- FeZr$_6$Hf$_{25}$C$_{32}$ (space group Pm$\bar{3}$m, cubic): DFT (PBEsol) theoretical density 11.58 g/cm3, E$_{compound}$ − E$_{competing}$ phases 48 meV atom⁻¹, Fermi-level density of states 0.20 per eV per atom
- MoIrO$_6$ (space group Pn$\bar{3}$, cubic): r²SCAN+U theoretical density 6.36 g/cm3, E$_{compound}$ − E$_{competing}$ phases 99 meV atom⁻¹, Fermi-level density of states 0.13 per eV per atom